crystal & symmetry & case & observed & theory & remark & result \\
\hline
SrPtSb & P-6m2 & - & a = 4.504, c = 4.507 Å (ordered AlB2 type) & r2SCAN & - & unit-cell edge length a 4.532 Å; lattice constant c 4.540 Å; calculated density 8.319 g/cm³; mean nearest-neighbour distance 2.899 Å; shortest interatomic distance 2.616 Å \\
BaPd$_2$Bi$_3$ & R$\bar{3}$m & neutral Bi self-interstitial, 24 atoms per supercell, pure elements as reference & - & LDA & doubtful: it includes the strain energy of another functional's geometry & defect formation enthalpy ΔH$_f$ -0.08 eV \\
HP2-silicon disulfide & P2$_1$/c & W atom occupying a Si lattice site (site 1 of 3), substituted fraction x = 1/12 & - & PBEsol & - & net spin magnetic moment per cell 2 μ_B; maximum site-projected spin moment 0.983 μ_B \\
beta-hafnium molybdate & C2/c & Bi atom occupying a Hf lattice site, substituted fraction x = 1/4 & - & r2SCAN & - & net spin magnetic moment per cell 1 μ_B; maximum site-projected spin moment 0.153 μ_B \\